We ran optB88-vdW on a neutral Ga vacancy in Mg5Ga4Al4 (space group P-1) (26-atom cell) and found that its DOS near EF (about ±0.4 eV) is 0.410 states/eV per atom.
We ran MS-PBEl on V4CuTe8 (space group F-43m) and found that its DOS near EF (about ±0.4 eV) is 0.447 states/eV per atom, its spin polarization ratio near the Fermi energy is 29.02 % and its maximum site-projected spin moment is 1.792 Bohr magnetons.
When CrPt7 (space group Fm-3m) is calculated with mBEEF, the DOS near EF (about ±0.4 eV) is 1.206 states/eV per atom, the spin polarization ratio near the Fermi energy is 24.20 % and the maximum site-projected spin moment is 3.431 Bohr magnetons.
When Cr substituting for W in W2N3 (space group P63/mmc) (1 in 16) is calculated with optB88-vdW, the DOS near EF (about ±0.4 eV) is 0.420 states/eV per atom.
We ran rVV10 on Sn4AsTe7 (space group P-3m1) and found that its DOS near EF (about ±0.4 eV) is 0.500 states/eV per atom.
When NiSe2 (space group I41/amd) is calculated with DFT-PBEsol, the DOS near EF (about ±0.4 eV) is 0.514 states/eV per atom.
We ran optB86b-vdW on antimony at the tin position (Sb_Sn) in Cu10Sn3 (space group P63/m) (1 in 6) and found that its DOS near EF (about ±0.4 eV) is 0.242 states/eV per atom.
We ran DFT-r2SCAN on neutral arsenic on the bismuth site (As_Bi) in Sc4AsSb2Bi (space group P2/m) (32-atom cell) and found that its DOS near EF (about ±0.4 eV) is 0.167 states/eV per atom.
When Y8SiTe3Se3 (space group R-3m) is calculated with DFT-HSE06, the DOS near EF (about ±0.4 eV) is 0.363 states/eV per atom.
We ran DFT-r2SCAN on Ta5C2N3 (space group Cm) and found that its DOS near EF (about ±0.4 eV) is 0.450 states/eV per atom.
We ran DFT-PBEsol on hafnium at the scandium position (Hf_Sc) (next to 10 Cu and 8 Ni) in Sc2Ni5Cu5 (space group Pmmm) (1 in 4) and found that its DOS near EF (about ±0.4 eV) is 0.730 states/eV per atom.
We ran MVS on TiAl7 (space group C2/m) and found that its DOS near EF (about ±0.4 eV) is 0.446 states/eV per atom.
We ran DFT-r2SCAN on a neutral Zn vacancy (site 1 of 3) in Ba2Zn4InGe3 (space group P-4m2) (30-atom cell) and found that its DOS near EF (about ±0.4 eV) is 0.315 states/eV per atom.
We ran HSE12s on CaPt2GaSi (space group Cmme) and found that its DOS near EF (about ±0.4 eV) is 0.445 states/eV per atom.
When MoSi2-type Au2Al is calculated with AM05, the DOS near EF (about ±0.4 eV) is 0.234 states/eV per atom.
We ran DFT-r2SCAN on iron at the ruthenium position (Fe_Ru) in Ru2AlSi (space group P4/mmm) (1 in 16) and found that its DOS near EF (about ±0.4 eV) is 0.435 states/eV per atom.